SrCu2GeSb2 [P-3m1] (biaxially strained by +2% in the (0001) plane) was studied in r²SCAN, where its near-Fermi-level density of states (DOS, window half-width ≈ 0.2 eV) equals 0.117 states/eV per atom, its strain energy equals 5.988 meV atom⁻¹ and its average of the two in-plane principal stresses (tension taken as positive) equals 2.095 GPa.
ZrSeTe [C2/m] (+1.6% uniaxial strain along [010], other dimensions held) was studied in vdW-DF-cx, where its near-Fermi-level density of states (DOS, window half-width ≈ 0.2 eV) equals 0.109 states/eV per atom.
Ti2ZrSeTe5 [P3m1] (with the lattice vectors of Hf2ZrSeTe5) was studied in r2SCAN+rVV10, where its near-Fermi-level density of states (DOS, window half-width ≈ 0.2 eV) equals 0.409 states/eV per atom.
Within r²SCAN, Ta4AuC2As [P-6m2] ((0001) plane strained biaxially by +1.6%, remaining dimensions unchanged) (remark: doubtful: the average over energy may be far from the value at the Fermi level itself, and can even change the other way) is found to have a near-Fermi-level density of states (DOS, window half-width ≈ 0.2 eV) of 0.305 states/eV per atom.
Within r²SCAN, ThCr2Si2-type BaPd2As2 (P = 3 GPa) is found to have a near-Fermi-level density of states (DOS, window half-width ≈ 0.2 eV) of 0.415 states/eV per atom.
Within PBEsol, Ga3AlN2As2 [Pm] (with the lattice vectors of Ga3AlN2P2) is found to have a near-Fermi-level density of states (DOS, window half-width ≈ 0.2 eV) of 0.055 states/eV per atom.
Within r²SCAN, RuFe2ZnC [P4/mmm] (at 15 GPa) is found to have a near-Fermi-level density of states (DOS, window half-width ≈ 0.2 eV) of 0.540 states/eV per atom, a spin polarization near E_F of -59.13 % and a largest local spin magnetic moment μ_spin of 2.235 μ_B.
Sc4IrCo [P4/mmm] was studied in LDA (remark: doubtful), where its near-Fermi-level density of states (DOS, window half-width ≈ 0.2 eV) equals 0.999 states/eV per atom.
Within LDA (VWN), SrPb2As2 [P-3m1] (with the lattice vectors of SrCa2As2) is found to have a near-Fermi-level density of states (DOS, window half-width ≈ 0.2 eV) of 0.344 states/eV per atom.
Within BLYP, Co3Ni2Cu [P3m1] is found to have a near-Fermi-level density of states (DOS, window half-width ≈ 0.2 eV) of 0.950 states/eV per atom, a spin polarization near E_F of -66.67 % and a largest local spin magnetic moment μ_spin of 1.646 μ_B.
CoNi2In4 [R-3m] was studied in PBEsol, where its near-Fermi-level density of states (DOS, window half-width ≈ 0.2 eV) equals 0.713 states/eV per atom, its spin polarization near E_F equals -16.49 % and its largest local spin magnetic moment μ_spin equals 1.028 μ_B.
Rh3Pt4 [Immm] (under uniaxial strain of +1.2% in the [001] direction) was studied in PBEsol, where its near-Fermi-level density of states (DOS, window half-width ≈ 0.2 eV) equals 1.758 states/eV per atom, its strain energy equals 1.892 meV atom⁻¹ and its uniaxial stress (+ tensile, − compressive) equals 3.355 GPa.
hexagonal tantalum diboride was studied in TM, where its near-Fermi-level density of states (DOS, window half-width ≈ 0.2 eV) equals 0.337 states/eV per atom and its Fermi velocity averaged over the Fermi surface equals 8.716 10⁵ m/s.
Within LDA, Ca2PdCuP2 [P-6m2] (+2% biaxial strain in the (0001) plane) is found to have a near-Fermi-level density of states (DOS, window half-width ≈ 0.2 eV) of 0.339 states/eV per atom, a strain energy of 11.74 meV atom⁻¹ and an average of the two in-plane principal stresses (tension taken as positive) of 4.880 GPa.
MoTiCSi [R3m] (P = 1.5 GPa) was studied in BLYP, where its near-Fermi-level density of states (DOS, window half-width ≈ 0.2 eV) equals 0.790 states/eV per atom and its Fermi velocity averaged over the Fermi surface equals 3.303 10⁵ m/s.
Within HSE06, Zn2Pd6B [Fm-3m] (with the lattice vectors of Mg2Pd6B) is found to have a near-Fermi-level density of states (DOS, window half-width ≈ 0.2 eV) of 0.192 states/eV per atom.
Within r2SCAN+D3(BJ), V4TiC5 [R-3m] is found to have a near-Fermi-level density of states (DOS, window half-width ≈ 0.2 eV) of 0.392 states/eV per atom.
Within r²SCAN, Sc2RuPd [Fm-3m] (on the lattice of Sc2RuNi) is found to have a near-Fermi-level density of states (DOS, window half-width ≈ 0.2 eV) of 0.330 states/eV per atom and a Fermi velocity averaged over the Fermi surface of 5.302 10⁵ m/s.
Within HSE06, In4AlSb5 [R-3m] is found to have a near-Fermi-level density of states (DOS, window half-width ≈ 0.2 eV) of 0.537 states/eV per atom.
Hg7Ag2 [P-31m] (with the lattice vectors of Au7Ag2) was studied in PBEsol, where its near-Fermi-level density of states (DOS, window half-width ≈ 0.2 eV) equals 0.296 states/eV per atom.
Sn2WSe4Te2 [P3m1] was studied in HSE06, where its near-Fermi-level density of states (DOS, window half-width ≈ 0.2 eV) equals 0.092 states/eV per atom.
La2ScAg [I4/mmm] was studied in PBEsol, where its near-Fermi-level density of states (DOS, window half-width ≈ 0.2 eV) equals 1.214 states/eV per atom.
Within HSE06, Mo2Ag2CoAl3 [P4mm] is found to have a near-Fermi-level density of states (DOS, window half-width ≈ 0.2 eV) of 0.390 states/eV per atom, a spin polarization near E_F of -5.01 % and a largest local spin magnetic moment μ_spin of 2.392 μ_B.
FeSi-type PdAl was studied in HSE06, where its near-Fermi-level density of states (DOS, window half-width ≈ 0.2 eV) equals 0.215 states/eV per atom.